AlCo2Cu2(1 1 0) (Imm2), thickness t = 8.3 Å
functional: rVV10
electron work function: 4.93 eV

BiSb3SeTe5 (Cm)
functional: PBE+D3(BJ)
avg. interlayer spacing: 9.917 Å